Crystal  Symmetry  System  measured  Functional  Remark  Result
Cu2ScAlO4  R-3m  1 + 1 superlattice  -  MS2  -  onset of the high-absorption region (α ≥ 10/μm) 2.327 eV; optical reflectivity at a wavelength of 589 nm 24.00 %; real part of the complex refractive index at 589 nm 2.920; optical constant k at λ = 589 nm 0.035; real part of the complex refractive index at 193 nm 1.799; optical constant k at λ = 193 nm 0.788
CaBiSbO4  Cm  superlattice with a 1 + 1 repeat  -  DFT (LDA)  -  onset of the high-absorption region (α ≥ 10/μm) 3.126 eV; optical reflectivity at a wavelength of 589 nm 19.66 %; real part of the complex refractive index at 589 nm 2.594; optical constant k at λ = 589 nm 0.001; real part of the complex refractive index at 193 nm 2.149; optical constant k at λ = 193 nm 1.576
LiBS2  I-42d  -  -  r2SCAN+D4  -  onset of the high-absorption region (α ≥ 10/μm) 4.890 eV; optical reflectivity at a wavelength of 589 nm 17.52 %; real part of the complex refractive index at 589 nm 2.440; optical constant k at λ = 589 nm 0.000; real part of the complex refractive index at 193 nm 3.198; optical constant k at λ = 193 nm 1.725
Tl2Ag2SeS  P4mm  superlattice with a 1 + 1 repeat  -  DFT-PBEsol  -  onset of the high-absorption region (α ≥ 10/μm) 0.874 eV; optical reflectivity at a wavelength of 589 nm 41.94 %; real part of the complex refractive index at 589 nm 4.095; optical constant k at λ = 589 nm 1.501; real part of the complex refractive index at 193 nm 1.361; optical constant k at λ = 193 nm 2.216
KScO2  P63/mmc  -  -  MGGAC  -  onset of the high-absorption region (α ≥ 10/μm) 5.284 eV; optical reflectivity at a wavelength of 589 nm 9.649 %; real part of the complex refractive index at 589 nm 1.901; optical constant k at λ = 589 nm 0.000; real part of the complex refractive index at 193 nm 1.996; optical constant k at λ = 193 nm 0.709
Al2SeSBrCl  Pm  superlattice with a 1 + 1 repeat  -  r2SCAN+D3(BJ)  -  onset of the high-absorption region (α ≥ 10/μm) 4.953 eV; optical reflectivity at a wavelength of 589 nm 12.80 %; real part of the complex refractive index at 589 nm 2.114; optical constant k at λ = 589 nm 0.000; real part of the complex refractive index at 193 nm 2.694; optical constant k at λ = 193 nm 1.615
Ca2ZnCdP2  Cm  superlattice with a 1 + 1 repeat  -  DFT-PBEsol  -  onset of the high-absorption region (α ≥ 10/μm) 1.807 eV; optical reflectivity at a wavelength of 589 nm 46.23 %; real part of the complex refractive index at 589 nm 4.736; optical constant k at λ = 589 nm 1.527; real part of the complex refractive index at 193 nm 1.128; optical constant k at λ = 193 nm 1.764
LaYAl2O6  P4/mmm  superlattice with a 1 + 1 repeat  -  GW (G₀W₀@HSE06)  doubtful: the result may have an error that comes from the set-up or the analysis  onset of the high-absorption region (α ≥ 10/μm) 6.692 eV; real part of the complex refractive index at 193 nm 2.540; optical constant k at λ = 193 nm 0.028
CuHg2BSe2S2  C2  1 + 1 superlattice  -  DFT-r2SCAN  -  onset of the high-absorption region (α ≥ 10/μm) 1.639 eV; optical reflectivity at a wavelength of 589 nm 36.36 %; real part of the complex refractive index at 589 nm 3.588; optical constant k at λ = 589 nm 1.226; real part of the complex refractive index at 193 nm 1.979; optical constant k at λ = 193 nm 1.658
Rb2CuAuC4  P4/mmm  2 + 2 superlattice  -  DFT-r2SCAN  -  onset of the high-absorption region (α ≥ 10/μm) 2.342 eV; real part of the complex refractive index at 193 nm 1.441; optical constant k at λ = 193 nm 0.438
Zn2Cd2S2SeTe  P-4  superlattice with a 2 + 2 repeat  -  DFT-r2SCAN  -  onset of the high-absorption region (α ≥ 10/μm) 3.061 eV; optical reflectivity at a wavelength of 589 nm 21.02 %; real part of the complex refractive index at 589 nm 2.686; optical constant k at λ = 589 nm 0.133; real part of the complex refractive index at 193 nm 2.046; optical constant k at λ = 193 nm 1.941
delafossite CuScO2  R-3m  -  -  DSH  -  onset of the high-absorption region (α ≥ 10/μm) 4.604 eV; optical reflectivity at a wavelength of 589 nm 13.10 %; real part of the complex refractive index at 589 nm 2.135; optical constant k at λ = 589 nm 0.000; real part of the complex refractive index at 193 nm 2.010; optical constant k at λ = 193 nm 1.101
Cs3Rb3TeSe5  P31m  superlattice with a 1 + 1 repeat  -  mBJ  -  onset of the high-absorption region (α ≥ 10/μm) 3.641 eV; optical reflectivity at a wavelength of 589 nm 9.847 %; real part of the complex refractive index at 589 nm 1.915; optical constant k at λ = 589 nm 0.006; real part of the complex refractive index at 193 nm 2.000; optical constant k at λ = 193 nm 1.088
Rb2Pb2AsBi  P3m1  -  -  HSE12s  -  onset of the high-absorption region (α ≥ 10/μm) 1.167 eV; optical reflectivity at a wavelength of 589 nm 37.22 %; real part of the complex refractive index at 589 nm 3.545; optical constant k at λ = 589 nm 1.389; real part of the complex refractive index at 193 nm 0.598; optical constant k at λ = 193 nm 1.307
ScInN2  P-421m  2 + 2 superlattice  -  evGW@r2SCAN  -  onset of the high-absorption region (α ≥ 10/μm) 3.558 eV; optical reflectivity at a wavelength of 589 nm 17.85 %; real part of the complex refractive index at 589 nm 2.463; optical constant k at λ = 589 nm 0.000; real part of the complex refractive index at 193 nm 2.646; optical constant k at λ = 193 nm 1.802
bismuth orthoniobate  Cmc21  -  -  DFT-HSE06  -  onset of the high-absorption region (α ≥ 10/μm) 4.648 eV; optical reflectivity at a wavelength of 589 nm 15.55 %; real part of the complex refractive index at 589 nm 2.302; optical constant k at λ = 589 nm 0.000; real part of the complex refractive index at 193 nm 2.753; optical constant k at λ = 193 nm 1.383
CuAgSc2S4  I-4  superlattice with a 1 + 1 repeat  -  DFT-r2SCAN  -  onset of the high-absorption region (α ≥ 10/μm) 2.267 eV; optical reflectivity at a wavelength of 589 nm 29.95 %; real part of the complex refractive index at 589 nm 3.410; optical constant k at λ = 589 nm 0.153; real part of the complex refractive index at 193 nm 1.974; optical constant k at λ = 193 nm 1.331
Pb3SnS2Te2  Cm  -  -  TM  -  onset of the high-absorption region (α ≥ 10/μm) 1.192 eV; optical reflectivity at a wavelength of 589 nm 55.38 %; real part of the complex refractive index at 589 nm 5.620; optical constant k at λ = 589 nm 2.561; real part of the complex refractive index at 193 nm 1.015; optical constant k at λ = 193 nm 1.805
scandium(III) nitride  P42/mnm  -  ScN (Fm-3m): refractive index = 2.46  evGW@r2SCAN  -  onset of the high-absorption region (α ≥ 10/μm) 4.644 eV; optical reflectivity at a wavelength of 589 nm 16.40 %; real part of the complex refractive index at 589 nm 2.361; optical constant k at λ = 589 nm 0.000; real part of the complex refractive index at 193 nm 2.968; optical constant k at λ = 193 nm 1.494
SbNbO4  Cmc21  -  SbNbO4 (stibiocolumbite, Pna21): refractive index = 2.4588 (single crystal, at 589 nm, greatest principal value)  DFT-PBEsol  -  onset of the high-absorption region (α ≥ 10/μm) 2.837 eV; optical reflectivity at a wavelength of 589 nm 22.66 %; real part of the complex refractive index at 589 nm 2.817; optical constant k at λ = 589 nm 0.000; real part of the complex refractive index at 193 nm 1.992; optical constant k at λ = 193 nm 1.270
RbCuC2  P42/mmc  -  -  DFT (LDA)  -  onset of the high-absorption region (α ≥ 10/μm) 2.159 eV; optical reflectivity at a wavelength of 589 nm 23.54 %; real part of the complex refractive index at 589 nm 2.847; optical constant k at λ = 589 nm 0.307; real part of the complex refractive index at 193 nm 1.640; optical constant k at λ = 193 nm 0.517
Ga2VPO8  P-4  superlattice with a 2 + 2 repeat  -  DSH  -  onset of the high-absorption region (α ≥ 10/μm) 8.268 eV; optical reflectivity at a wavelength of 589 nm 4.245 %; real part of the complex refractive index at 589 nm 1.519; optical constant k at λ = 589 nm 0.000; real part of the complex refractive index at 193 nm 1.659; optical constant k at λ = 193 nm 0.000
PbSeS  P2/m  superlattice with a 1 + 1 repeat  -  rSCAN  -  onset of the high-absorption region (α ≥ 10/μm) 1.179 eV; optical reflectivity at a wavelength of 589 nm 31.18 %; real part of the complex refractive index at 589 nm 3.362; optical constant k at λ = 589 nm 0.717; real part of the complex refractive index at 193 nm 1.539; optical constant k at λ = 193 nm 1.721
ZnCdC2N4  R-3m  superlattice with a 2 + 2 repeat  -  DFT-r2SCAN  -  onset of the high-absorption region (α ≥ 10/μm) 4.411 eV; optical reflectivity at a wavelength of 589 nm 14.14 %; real part of the complex refractive index at 589 nm 2.205; optical constant k at λ = 589 nm 0.000; real part of the complex refractive index at 193 nm 2.008; optical constant k at λ = 193 nm 1.200
LaLuK2F8  P4/mmm  superlattice with a 1 + 1 repeat  -  DFT-PBEsol  -  onset of the high-absorption region (α ≥ 10/μm) 7.365 eV; optical reflectivity at a wavelength of 589 nm 5.024 %; real part of the complex refractive index at 589 nm 1.578; optical constant k at λ = 589 nm 0.000; real part of the complex refractive index at 193 nm 1.796; optical constant k at λ = 193 nm 0.000
HfTiGe2O8  P2/c  superlattice with a 2 + 2 repeat  -  DFT-r2SCAN  -  onset of the high-absorption region (α ≥ 10/μm) 3.169 eV; optical reflectivity at a wavelength of 589 nm 16.40 %; real part of the complex refractive index at 589 nm 2.361; optical constant k at λ = 589 nm 0.000; real part of the complex refractive index at 193 nm 2.314; optical constant k at λ = 193 nm 1.065
Cd2C3  C2/m  -  -  M11-L  -  onset of the high-absorption region (α ≥ 10/μm) 2.639 eV; optical reflectivity at a wavelength of 589 nm 24.07 %; real part of the complex refractive index at 589 nm 2.918; optical constant k at λ = 589 nm 0.144; real part of the complex refractive index at 193 nm 1.893; optical constant k at λ = 193 nm 1.164
SrCaTi2O6  P4/mmm  superlattice with a 2 + 2 repeat  -  DFT-PBEsol  -  onset of the high-absorption region (α ≥ 10/μm) 2.726 eV; optical reflectivity at a wavelength of 589 nm 21.33 %; real part of the complex refractive index at 589 nm 2.716; optical constant k at λ = 589 nm 0.002; real part of the complex refractive index at 193 nm 2.067
aluminium arsenide  P42/mnm  -  AlAs (F-43m): refractive index = 3.18 (at the band-gap energy)  DFT-PBEsol  -  onset of the high-absorption region (α ≥ 10/μm) 2.578 eV; optical reflectivity at a wavelength of 589 nm 33.54 %; real part of the complex refractive index at 589 nm 3.750; optical constant k at λ = 589 nm 0.092; real part of the complex refractive index at 193 nm 1.132; optical constant k at λ = 193 nm 2.624
Sn2MoWO8  Imm2  superlattice with a 1 + 1 repeat  -  DFT-r2SCAN  -  onset of the high-absorption region (α ≥ 10/μm) 1.088 eV; optical reflectivity at a wavelength of 589 nm 10.45 %; real part of the complex refractive index at 589 nm 1.944; optical constant k at λ = 589 nm 0.123; real part of the complex refractive index at 193 nm 2.124; optical constant k at λ = 193 nm 0.869
Ag4Si2TeSSe4  Pmc21  superlattice with a 2 + 2 repeat  -  mBEEF  -  onset of the high-absorption region (α ≥ 10/μm) 2.350 eV; optical reflectivity at a wavelength of 589 nm 26.39 %; real part of the complex refractive index at 589 nm 3.099; optical constant k at λ = 589 nm 0.197; real part of the complex refractive index at 193 nm 1.984; optical constant k at λ = 193 nm 1.534
Ga2SSe2  I41md  -  -  DFT-r2SCAN  -  onset of the high-absorption region (α ≥ 10/μm) 3.425 eV; optical reflectivity at a wavelength of 589 nm 19.63 %; real part of the complex refractive index at 589 nm 2.591; optical constant k at λ = 589 nm 0.001; real part of the complex refractive index at 193 nm 2.196; optical constant k at λ = 193 nm 1.979